DFT results

A substitutional Cr dopant (Cr$_{\mathrm{Nb}}$) in niobium metal in Im-3m was studied in optB86b-vdW on r2SCAN geometries, where its magnetic moment on the Cr atom equals 1.07 μ_B.